- Pb2ZrTiO6 (R3m), Y on the Ti site: r²SCAN (remark: this charge state isn't settled) minimum Y–O interatomic distance in charge state 0 2.17 Å, Y dopant offset from the lattice site at q = 0 0.04 Å, minimum Y–O interatomic distance in charge state -1 2.14 Å, Y dopant offset from the lattice site at q = -1 0.02 Å
- wurtzite BeO (P63mc), Y on Be's site: DD-RSH-CAM minimum Y–O interatomic distance in charge state -2 2.10 Å, Y dopant offset from the lattice site at q = -2 0.43 Å, minimum Y–O interatomic distance in charge state -3 2.09 Å, Y dopant offset from the lattice site at q = -3 0.42 Å, minimum Y–O interatomic distance in charge state -5 2.09 Å, Y dopant offset from the lattice site at q = -5 0.32 Å
- ZnInGaO4 (R3m), Y on In's site: r²SCAN minimum Y–O interatomic distance in charge state 0 2.26 Å, Y dopant offset from the lattice site at q = 0 0.16 Å
- rutile GeO2 (P42/mnm), Y on the Ge site: DD-RSH-CAM (remark: this charge state isn't settled) minimum Y–O interatomic distance in charge state +1 2.02 Å, Y dopant offset from the lattice site at q = +1 0.53 Å, minimum Y–O interatomic distance in charge state 0 2.04 Å, Y dopant offset from the lattice site at q = 0 0.28 Å, minimum Y–O interatomic distance in charge state -1 2.11 Å, Y dopant offset from the lattice site at q = -1 0.09 Å